{"compound": "tetragonal scheelite bismuth vanadium tetraoxide", "system": "point defect Hf_V, on 1 of 4 sublattice sites", "method": "r²SCAN", "remark": "doubtful", "ΔV/V (per-atom volumes) [%]": 1.508}
{"compound": "cinnabar-type CdTe", "space_group": "P3121", "system": "Bi substituting for Cd, 1 in 12", "method": "r²SCAN", "remark": "doubtful: the cell's symmetry or starting geometry may have kept it from a lower structure", "ΔV/V (per-atom volumes) [%]": -8.840}